r2SCAN+rVV10 run on R3̄ MgTiO₃(011̄2) with a P3̄m1 Ta₂C(0001) overlayer (remark: this method failed a lab check: work of separation) finished: work of separation = 2.39 J/m^2
r2SCAN+rVV10 run on P4₂/mnm MoO₂(101) with a Fm3̄m Pt(111) overlayer finished: work of separation = 2.56 J/m^2, minimum distance across the interface d_min = 2.17 Å
r2SCAN+rVV10 run on P2₁2₁2₁ Ag₂SiO₃(011) with a Fm3̄m KCl(110) overlayer finished: work of separation = 1.02 J/m^2, minimum distance across the interface d_min = 2.51 Å, interface dipole = -0.799 eV
r2SCAN+rVV10 run on P4/nmm Ba₂OTe(001) with a P4̄2₁m BaS₃(100) overlayer, coincidence cell 2 finished: work of separation = 0.376 J/m^2, minimum distance across the interface d_min = 3.17 Å, interface dipole = 0.417 eV
r2SCAN+rVV10 run on P4mm BaTiO₃(110) with a Pnma ThS₂(011) overlayer finished: work of separation = 1.49 J/m^2, minimum distance across the interface d_min = 2.14 Å, interface dipole = 1.23 eV
r2SCAN+rVV10 run on P3̄m1 BaMg₂As₂(0001) with a Pm3̄m TmIn₃(111) overlayer (remark: this method failed a lab check: work of separation) finished: work of separation = 0.895 J/m^2
r2SCAN+rVV10 run on Pnma YScO₃(100) with a R3̄m RbLuO₂(101̄1) overlayer finished: work of separation = 1.00 J/m^2, minimum distance across the interface d_min = 2.09 Å, interface dipole = -2.68 eV
r2SCAN+rVV10 run on Pm-3m TiRu(110) on Fm-3m Cu(100), fit 4 finished: work of separation = 4.18 J/m^2, minimum distance across the interface d_min = 2.52 Å, ΔΦ (film relative to the substrate) = 0.156 eV
r2SCAN+rVV10 run on Sb(0001) on NaTaO3(001) (orthorhombic perovskite structure) (remark: this method failed a lab check: a work of adhesion's change between two substrates) finished: work of separation = 0.300 J/m^2, adhesion work (no more than twice the surface energy of the metal) = 0.295 J/m^2, Young contact angle θ_Y = 91.0 deg
r2SCAN+rVV10 run on R3̄c AlF₃(112̄0) with a Pna2₁ BeSiN₂(010) overlayer, coincidence cell 2 finished: work of separation = 1.73 J/m^2, minimum distance across the interface d_min = 1.63 Å, interface dipole = -1.16 eV
r2SCAN+rVV10 run on I4₁/a SrMoO₄(001) with an Ibam SiS₂(010) overlayer finished: work of separation = 0.385 J/m^2, minimum distance across the interface d_min = 3.10 Å, interface dipole = -0.416 eV
r2SCAN+rVV10 run on Fm3̄m Al(111) with a P6₃/mmc Zr₃Al₃C₅(0001) overlayer finished: work of separation = 1.98 J/m^2, minimum distance across the interface d_min = 2.64 Å, ΔΦ (film relative to the substrate) = -1.35 eV